formula, case, method, remark, harmonic wavenumber [cm-1]
"SiO₂ (amorphous, surface OH: 4.1 nm⁻²)", "band of the bend of OH bonded to Hf and Si (mixed with the Si-O stretch of O bonded to Hf and Si; the higher in wavenumber of 2 such; one mode per cell) at the reacting site after the step (O)2HfCl2* + H2O → (O)2HfCl(OH)* + HCl (earlier: HfCl4 binds at O-H and loses Cl as HCl, then the grafted group loses Cl as HCl to another O-H), A_cell = 1.5 nm²", DFT-PBEsol, "such values missed their lab check in r2SCAN+rVV10; one small patch, and a learned potential made the glass; the product may have lower forms", 963